{"compound": "bare Ru(0001) vs. methylated a-SiO₂ as a SiOCH model (2.8 nm⁻² Si-CH₃, 1.4 nm⁻² OH)", "system": "initial uptake of tricarbonyl(1,3-cyclohexadiene)ruthenium after the inhibitor 3-hexyne (100 Pa; a layer with a one-molecule gap in each cell wherever it stays), precursor pressure of 10 Pa", "method": "transition-state theory on rev-vdW-DF2//r2SCAN+rVV10 (no better than guessing on published processes)", "remark": "this method missed its lab check on sticking probabilities; first steps on ideal surfaces, not a film's selectivity; one patch of a glass that a learned potential made; the limits are for a further step that takes 1 s or no time; the slab may have a lower form; this approach missed its lab check on selectivity; uptake on Ru(0001) is rough", "lower limit of log10 of the uptake rate on Ru(0001) over that on SiOCH (150 °C)": 4.8, "lower limit of log10 of the uptake rate on Ru(0001) over that on SiOCH (250 °C)": 3.7, "lower limit of log10 of the uptake rate on Ru(0001) over that on SiOCH (350 °C)": 2.9, "upper limit of log10 of the uptake rate on Ru(0001) over that on SiOCH (150 °C)": 7.2, "upper limit of log10 of the uptake rate on Ru(0001) over that on SiOCH (250 °C)": 5.5, "upper limit of log10 of the uptake rate on Ru(0001) over that on SiOCH (350 °C)": 4.3}